Relaxed structures from a DFT study of atomic Rh adsorbed on Rh(111) precovered with 11.9 Zn per nm²

They can include metastable forms and reference structures, such as a clean host or a free molecule. Learned potentials proposed many of the starting structures, and made any amorphous part.

A slab (Rh65Zn12), relaxed in rev-vdW-DF2 with the first 32 atoms held:
77
Lattice="10.7803 0 0 -5.3901 9.336 0 0 0 22.5" pbc="T T F"
Rh 0 1.556 6
Rh 2.695 1.556 6
Rh 5.39 1.556 6
Rh 8.085 1.556 6
Rh -1.347 3.89 6
Rh 1.347 3.89 6
Rh 4.043 3.89 6
Rh 6.738 3.89 6
Rh -2.695 6.224 6
Rh 0 6.224 6
Rh 2.695 6.224 6
Rh 5.39 6.224 6
Rh -4.043 8.558 6
Rh -1.348 8.558 6
Rh 1.348 8.558 6
Rh 4.043 8.558 6
Rh 1.347 0.778 8.2
Rh 4.043 0.778 8.2
Rh 6.738 0.778 8.2
Rh 9.433 0.778 8.2
Rh 0 3.112 8.2
Rh 2.695 3.112 8.2
Rh 5.39 3.112 8.2
Rh 8.085 3.112 8.2
Rh -1.347 5.446 8.2
Rh 1.347 5.446 8.2
Rh 4.043 5.446 8.2
Rh 6.738 5.446 8.2
Rh -2.695 7.78 8.2
Rh 0 7.78 8.2
Rh 2.695 7.78 8.2
Rh 5.39 7.78 8.2
Rh 0.006 0 10.38
Rh 2.691 0.001 10.383
Rh -1.347 2.335 10.377
Rh 1.347 2.332 10.372
Rh 4.045 2.335 10.38
Rh 6.738 2.338 10.351
Rh -2.695 4.666 10.386
Rh 0 4.665 10.369
Rh 2.698 4.663 10.368
Rh 5.393 4.67 10.384
Rh -4.042 7.003 10.381
Rh -1.356 7.002 10.377
Rh 1.346 7.001 10.367
Rh 4.048 7.002 10.378
Rh -0.005 9.334 10.379
Rh 2.701 9.333 10.376
Rh 5.398 1.579 12.549
Rh 8.066 1.578 12.549
Rh -0.012 1.571 12.583
Rh 2.695 1.57 12.586
Rh -1.375 3.912 12.587
Rh 1.341 3.893 12.572
Rh 4.056 3.911 12.582
Rh 6.729 3.9 12.591
Rh -2.734 6.209 12.581
Rh -0.009 6.222 12.569
Rh 2.694 6.222 12.571
Rh 5.418 6.207 12.582
Rh -4.046 8.541 12.596
Rh -1.352 8.572 12.59
Rh 1.344 8.555 12.575
Rh 4.039 8.57 12.587
Zn -1.384 6.993 14.64
Zn 4.076 6.995 14.64
Zn 5.402 0.06 14.741
Zn 8.079 0.057 14.739
Zn 1.345 2.348 14.709
Zn 4.164 2.446 14.718
Zn 9.316 2.438 14.717
Zn -0.05 4.673 14.681
Zn 2.746 4.675 14.683
Zn 1.349 6.993 14.696
Zn -5.373 9.319 14.683
Zn -2.715 9.317 14.688
Rh 6.741 2.229 14.755

A slab (Rh65Zn12), relaxed in rev-vdW-DF2 with the first 32 atoms held:
77
Lattice="10.7803 0 0 -5.3901 9.336 0 0 0 22.5" pbc="T T F"
Rh 0 1.556 6
Rh 2.695 1.556 6
Rh 5.39 1.556 6
Rh 8.085 1.556 6
Rh -1.347 3.89 6
Rh 1.347 3.89 6
Rh 4.043 3.89 6
Rh 6.738 3.89 6
Rh -2.695 6.224 6
Rh 0 6.224 6
Rh 2.695 6.224 6
Rh 5.39 6.224 6
Rh -4.043 8.558 6
Rh -1.348 8.558 6
Rh 1.348 8.558 6
Rh 4.043 8.558 6
Rh 1.347 0.778 8.2
Rh 4.043 0.778 8.2
Rh 6.738 0.778 8.2
Rh 9.433 0.778 8.2
Rh 0 3.112 8.2
Rh 2.695 3.112 8.2
Rh 5.39 3.112 8.2
Rh 8.085 3.112 8.2
Rh -1.347 5.446 8.2
Rh 1.347 5.446 8.2
Rh 4.043 5.446 8.2
Rh 6.738 5.446 8.2
Rh -2.695 7.78 8.2
Rh 0 7.78 8.2
Rh 2.695 7.78 8.2
Rh 5.39 7.78 8.2
Rh 8.08 4.668 10.344
Rh 0.006 0.001 10.376
Rh 2.694 -0.001 10.38
Rh 5.379 0.004 10.384
Rh 8.09 0 10.376
Rh 1.35 2.336 10.372
Rh 4.045 2.334 10.383
Rh 6.737 2.335 10.386
Rh 9.431 2.331 10.375
Rh 0.002 4.669 10.371
Rh 2.699 4.662 10.379
Rh 5.389 4.667 10.387
Rh -4.042 7.003 10.383
Rh -1.345 7 10.374
Rh 1.352 7.006 10.369
Rh 4.048 6.999 10.374
Rh -1.377 3.905 12.538
Rh -2.735 6.21 12.548
Rh -0.012 1.568 12.577
Rh 2.684 1.561 12.571
Rh 5.404 1.577 12.596
Rh 8.063 1.573 12.582
Rh 1.332 3.895 12.583
Rh 4.066 3.903 12.6
Rh 6.733 3.905 12.581
Rh -0.002 6.227 12.57
Rh 2.695 6.222 12.578
Rh 5.414 6.207 12.583
Rh -4.048 8.541 12.597
Rh -1.365 8.545 12.593
Rh 1.339 8.569 12.583
Rh 4.045 8.561 12.575
Zn 4.093 6.981 14.646
Zn 5.383 0.039 14.689
Zn 8.058 0.051 14.682
Zn 1.34 2.337 14.704
Zn 4.133 2.393 14.665
Zn 9.316 2.381 14.711
Rh -2.619 4.666 14.71
Zn -0.057 4.665 14.734
Zn 2.737 4.669 14.687
Zn -1.487 6.951 14.701
Zn 1.337 7.006 14.694
Zn -2.724 9.321 14.695
Zn 5.39 9.317 14.689
